## Ruddlesden-Popper Sr4Ti3O10 with 1 La for Sr and 1 Sc for Ti in 2 formula units, lowest arrangement found, stress-free, space group P1, the ideal Ruddlesden-Popper cell's axes a ≤ b
GGA-PBEsol results
remark: not checked against measurements; the Ruddlesden-Popper cell can't hold tilts that may lower it; includes local shifts around the defects
average polar shift of Ti in the a direction: 0.006 Å
average polar shift of Ti in the b direction: 0.016 Å
avg. Ti polar shift ∥ c: 0.029 Å

## perovskite (BaTiO3)_8 containing 4 Ba-site La and 4 Ti-site Ga, unstressed Cc phase, one quasi-random configuration, a ≤ b ≤ c in the pseudocubic frame
LDA results
remark: not checked against measurements; includes local shifts around the defects
average polar shift of Ti in the a direction: 0.008 Å
average polar shift of Ti in the b direction: 0.008 Å
avg. Ti polar shift ∥ c: 0.026 Å
ionic polarisation using formal charges: 5.0 μC/cm2

## rutile TiO2 with 1 Ti replaced by Ga and 1 by Sb in a supercell of 16 formula units, energetically lowest arrangement found, zero-stress geometry, Fmm2, a_rutile ≤ b_rutile (ideal rutile cell)
LDA results
remark: not checked against measurements; undoped rutile TiO2 comes out much too soft; includes local shifts around the defects
average polar shift of Ti in the a direction: 0.000 Å
average polar shift of Ti in the b direction: 0.000 Å
avg. Ti polar shift ∥ c: 0.008 Å

## anatase TiO2 with 2 W for Ti and 1 Ti vacancy in 16 formula units, lowest arrangement found, stress-free, space group C2, the ideal anatase cell's axes a ≤ b
GGA-PBEsol results
remark: not checked against measurements; includes local shifts around the defects
average polar shift of Ti in the a direction: 0.007 Å
average polar shift of Ti in the b direction: 0.007 Å
avg. Ti polar shift ∥ c: 0.000 Å
ionic polarisation using formal charges: 2.9 μC/cm2